DFT results

formula & symmetry & method & result \\
\hline
Al$_2$Ir$_3$Ti & P4/mmm, #123 & r²SCAN & magnitude of the Al quadrupole coupling constant 0.960 MHz; highest NQR transition frequency for Al 0.288 MHz \\
Zn$_3$ZrMg & Cmcm, #63 & r²SCAN & density of states at the Fermi level 0.48 per eV per atom \\
IrAgKF$_6$ & P312, #149 & r²SCAN & V$_{zz}$(K) 0.196 ×10²¹ V/m²; asymmetry parameter of the electric field gradient at K 0.00; magnitude of the K quadrupole coupling constant 0.286 MHz; highest NQR transition frequency for K 0.143 MHz; V$_{zz}$(Ag) 5.94 ×10²¹ V/m²; asymmetry parameter of the electric field gradient at Ag 0.00 \\
BeNaAs & P6$_3$/mmc, #194 & r²SCAN & electron DOS effective mass 2.3 m₀; electron effective density of states (Nc) at 300 K 8.6e+19 cm^-3; energy separation between the two lowest conduction bands 0.42 eV; hole effective mass 0.51 m₀; DOS effective mass m*$_{DOS}$ (holes) 1.4 m₀; effective density of states at the valence band edge at 300 K 4.3e+19 cm^-3 \\
PaLaBa$_2$As$_4$ & P2/m, #10 & r²SCAN+rVV10 & mean Bader basin volume V$_{Bader}$ of Ba 28.6 Å3; mean Bader basin volume V$_{Bader}$ of La 23.0 Å3; mean Bader basin volume V$_{Bader}$ of Pa 22.4 Å3; mean Bader basin volume V$_{Bader}$ of As 36.7 Å3 \\
MnYNa$_2$Se$_4$ & P2/m, #10 & HSE & theoretical band gap 0.00 eV \\
Mg3Ga2Cl8 & C2/m & r²SCAN+rVV10 shifted to the HSE06 gap & refractive index n (λ → ∞) 1.81; ε$_∞$ 3.27; n(589 nm) 1.85; optical birefringence (λ → ∞) 0.029; refractive-index anisotropy at 589 nm 0.032; Abbe number V$_d$ 27 \\
Co$_4$Zr$_4$Y$_5$ & I4/m, #87 & r²SCAN & magnitude of the Co quadrupole coupling constant 32.3 MHz; highest NQR transition frequency for Co 6.91 MHz \\
PdSeO$_4$ (palladium selenate) & C2/c, #15 & r²SCAN & shear modulus 12.2 GPa; elastic modulus (E) 30.8 GPa; ν 0.26; mass density 4.49 g cm⁻³; bulk modulus under hydrostatic loading 13.8 GPa; universal elastic anisotropy (A$_U$) 16 \\
FrTiPo2 & C2/c & r²SCAN+rVV10 & V$_{zz}$(Fr) 4.38 ×10²¹ V/m²; asymmetry parameter of the electric field gradient at Fr 0.77; V$_{zz}$(Ti) -2.94 ×10²¹ V/m²; asymmetry parameter of the electric field gradient at Ti 0.02; magnitude of the Ti quadrupole coupling constant 17.5 MHz; highest NQR transition frequency for Ti 3.76 MHz \\
PaY$_3$Na$_4$Se$_8$ & R$\bar{3}$m, #166 & r²SCAN+rVV10 & mean Bader basin volume V$_{Bader}$ of Na 9.4 Å3; mean Bader basin volume V$_{Bader}$ of Y 15.4 Å3; mean Bader basin volume V$_{Bader}$ of Pa 22.0 Å3; mean Bader basin volume V$_{Bader}$ of Se 37.4 Å3 \\
La$_2$SrTe$_3$ & P$\bar{3}$m1, #164 & HSE & theoretical band gap 0.00 eV \\